Simulation summary

LDA+U run on 9R-BaMnO3 in R-3m (remark: not the ground state; doubtful: it includes the strain energy of another functional's geometry) finished: total energy with respect to the P63cm structure = -28.51 meV atom⁻¹